Mo(110)/wz-Al0.67Sc0.33N(0001)/Mo(110) heterostructure under short-circuit conditions, 8 cation planes thick, ordered alloy with zigzag chains of the rarer cation, bcc Mo strained to fit the film, single domain, with Ga in place of all the outermost cations at its top interface, polarized toward the top interface, planes counted from the interface that the polarization points away from
functional: r2SCAN+rVV10
remark: not checked against measurements
mean cation Bader charge q_Bader in cation plane 7: 2.24 e
mean cation Bader charge q_Bader in cation plane 8: 1.14 e

shorted ferroelectric capacitor with P4mm PbTiO3(001) meeting the terminal Co plane of CoAl(001) at both interfaces, 16 cation planes thick, ending in TiO2 below and PbO above, CsCl-type CoAl strained to fit the film, abrupt single-domain model, polarized toward the top interface, planes counted from the interface that the polarization points away from
functional: r2SCAN+rVV10
remark: not checked against measurements
mean cation Bader charge q_Bader in cation plane 7: 2.30 e
mean cation Bader charge q_Bader in cation plane 8: 1.43 e
mean cation Bader charge q_Bader in cation plane 9: 2.30 e
mean cation Bader charge q_Bader in cation plane 10: 1.43 e
mean cation Bader charge q_Bader in cation plane 11: 2.30 e
mean cation Bader charge q_Bader in cation plane 12: 1.43 e

wurtzite-phase Al0.67Sc0.33N (0001) layer between two grounded Ru (0001) contacts, 8 cation planes thick, ordered alloy with zigzag chains of the rarer cation, hcp Ru strained to fit the film, abrupt single-domain model, with 1 N added for each outermost cation at its top interface, polarized away from the top interface, planes counted from the interface that the polarization points away from
functional: r2SCAN+rVV10
remark: not checked against measurements
mean cation Bader charge q_Bader in cation plane 7: 2.23 e
mean cation Bader charge q_Bader in cation plane 8: 2.13 e

zero-bias junction of FE Hf0.5Zr0.5O2(001) (Pca2_1) with O-terminated RuO2(100) on both sides, 8 cation planes thick, ordered alloy, rutile RuO2 strained to fit the film, abrupt single-domain model, polarization counted from cubic fluorite, with 1/2 O removed and 1/2 N added for each outermost cation at its top interface, polarized away from the top interface, planes counted from the interface that the polarization points away from
functional: r2SCAN+rVV10
remark: not checked against measurements; an electrode reconstructed
mean cation Bader charge q_Bader in cation plane 7: 2.66 e
mean cation Bader charge q_Bader in cation plane 8: 2.62 e

a shorted capacitor of tetragonal (P4mm) PbTiO3 (001) on SrO-ended SrRuO3(001) and under Pt(001), 17 cation planes thick, ending in TiO2, cubic perovskite SrRuO3 and fcc Pt strained to fit the film, abrupt single-domain model, polarized away from the top interface, planes counted from the interface that the polarization points away from
functional: r2SCAN+rVV10
remark: not checked against measurements
mean cation Bader charge q_Bader in cation plane 7: 2.30 e
mean cation Bader charge q_Bader in cation plane 8: 1.43 e
mean cation Bader charge q_Bader in cation plane 9: 2.30 e
mean cation Bader charge q_Bader in cation plane 10: 1.43 e
mean cation Bader charge q_Bader in cation plane 11: 2.30 e
mean cation Bader charge q_Bader in cation plane 12: 1.43 e

a shorted capacitor of tetragonal (P4mm) PbTiO3 (001) between Pt(001) electrodes, 17 cation planes thick, ending in TiO2, fcc Pt strained to fit the film, abrupt single-domain model, with Al in place of all the outermost cations at its top interface, polarized toward the top interface, planes counted from the interface that the polarization points away from
functional: r2SCAN+rVV10
remark: not checked against measurements
mean cation Bader charge q_Bader in cation plane 7: 2.30 e
mean cation Bader charge q_Bader in cation plane 8: 1.43 e
mean cation Bader charge q_Bader in cation plane 9: 2.30 e
mean cation Bader charge q_Bader in cation plane 10: 1.43 e
mean cation Bader charge q_Bader in cation plane 11: 2.30 e
mean cation Bader charge q_Bader in cation plane 12: 1.43 e

a shorted capacitor of polar (Pca21) Hf0.5Zr0.5O2 (001) between N-ended TiN(111) electrodes, 8 cation planes thick, ordered alloy, rock-salt TiN strained to fit the film, abrupt single-domain model, polarization counted from cubic fluorite, with 1/2 O added and 1/2 H added for each outermost cation at its top interface, polarized away from the top interface, planes counted from the interface that the polarization points away from
functional: r2SCAN+rVV10
remark: not checked against measurements; an electrode reconstructed
mean cation Bader charge q_Bader in cation plane 7: 2.67 e
mean cation Bader charge q_Bader in cation plane 8: 2.60 e

ferroelectric Pca2_1 HfO2(001) film sandwiched between W(110) electrodes under short-circuit conditions, 8 cation planes thick, bcc W strained to fit the film, abrupt single-domain model, polarization counted from cubic fluorite, with 1/2 O added and 1/2 H added for each outermost cation at its top interface, polarized away from the top interface, planes counted from the interface that the polarization points away from
functional: r2SCAN+rVV10
remark: not checked against measurements
mean cation Bader charge q_Bader in cation plane 7: 2.65 e
mean cation Bader charge q_Bader in cation plane 8: 2.29 e